First-principles data

1. SbO₅S in P-1: hybrid DFT (HSE06) computed VBM–CBM gap 3.10 eV